First-principles data

Ag9ZnIn2 (P4/mmm) by r²SCAN -> plasma energy 7.6 eV, root mean square Fermi speed 1.20 ×10⁶ m/s, states of both spins at Fermi level 0.27 per eV per atom, electron phonon coupling lambda 0.34, transport electron phonon coupling 0.35, phonon energy below which half of the transport coupling lies 9.1 meV
BaLaBS4 (P2_1/m), at 300 kelvin by r²SCAN -> cubic forces at classical thermal displacements percent of harmonic 17, four phonon percent of heat carrying phonons scattering 17, tunnelling percent of conductivity 18
AgV3O8 (P2_1/m), conduction electrons by r²SCAN with spin–orbit coupling (remark: The undoped crystal's own electrons and holes change the coefficient by 10 μV/K or more up to 10¹⁸ per cm³ at 600 K and up to 10¹⁹ at 900 K, and the second set's often at heavier doping and lower temperature too. Those values hang on the gap, and on giving electrons and holes the same relaxation time. r2SCAN usually makes a gap too narrow. HSE06 gives these bands a gap of 2.04 eV) -> Seebeck coefficient at 900 K (doping 1e+18 per cm³) -439 μV/K, Seebeck coefficient at 900 K (doping 1e+19 per cm³) -495 μV/K, Seebeck coefficient at 900 K (doping 1e+20 per cm³) -368 μV/K, Seebeck coefficient at 900 K (doping 1e+21 per cm³) -167 μV/K
RbCuC2 (P4_2/mmc), conduction electrons by HSE06 with spin–orbit coupling -> highest power factor over relaxation time (300 K) 12 ×10¹⁰ W/(m K² s), highest power factor over relaxation time (600 K) 31 ×10¹⁰ W/(m K² s), highest power factor over relaxation time (900 K) 52 ×10¹⁰ W/(m K² s)